Calculated properties

Q: What does PET-MAD-S 1.6 (machine-learned potential) give for Zn2AsI (R-3m)?
A: The ΔEf is -0.22 eV atom⁻¹.

Q: What does DFT-PBEsol give for Pb3ZrPtO7 (I4mm)?
A: The ΔEf is -1.52 eV atom⁻¹.

Task: estimate the rev-vdW-DF2 result for NiMgN₂Cl₂ (Amm2).
Answer: ΔEf -0.11 eV atom⁻¹

Task: estimate the WC result for Na₄PbO₃ (Cc) (remark: doubtful: it includes the strain energy of another functional's geometry).
Answer: ΔEf -1.26 eV atom⁻¹

Task: estimate the rev-vdW-DF2 result for SnNbS₂Se₂ (P3m1).
Answer: ΔEf -0.55 eV atom⁻¹

Q: What does PET-OMat-S (machine-learned potential) give for Sb₄Ga₃BN₈ (Pm)?
A: The ΔEf is 0.03 eV atom⁻¹.

Task: estimate the PBE+U result for Sr2MnO3F (P4/nmm).
Answer: ΔEf -3.00 eV atom⁻¹

Q: What does PBEsol+D3 give for ordered Ca₀.₅Sr₀.₅O₂ (I422)?
A: The ΔEf is -2.12 eV atom⁻¹.

Q: What does BLYP give for TiMoSi₄ (P2/c)?
A: The ΔEf is -0.15 eV atom⁻¹.

Task: estimate the DFT-PBE result for Mg2VIr5C2 (P4/mbm).
Answer: ΔEf 0.02 eV atom⁻¹

Task: estimate the DFT-PBEsol result for CdSnP₂ (cadmium tin diphosphide) (R3m).
Answer: ΔEf -0.01 eV atom⁻¹
As measured, CdSnP2 (I-42d) has a formation enthalpy of -89.8 kJ/mol.

Q: What does DFT-PBEsol give for ScTaO₄ (scandium orthotantalate) (Pc) (remark: doubtful: it includes the strain energy of another functional's geometry)?
A: The ΔEf is -3.27 eV atom⁻¹.

Q: What does DFT-r2SCAN give for orthorhombic NiGe (Pnma) (remark: doubtful: it includes the strain energy of another functional's geometry)?
A: The ΔEf is -0.27 eV atom⁻¹.

Q: What does PET-OMat-S (machine-learned potential) give for SrIn2Si2 (P4mm)?
A: The ΔEf is 0.01 eV atom⁻¹.

Task: estimate the DFT-r2SCAN result for Cd5PbS6 (Cm).
Answer: ΔEf -0.72 eV atom⁻¹

Q: What does DFT-PBE give for MnCoPtNi (Pmmm)?
A: The ΔEf is -0.15 eV atom⁻¹.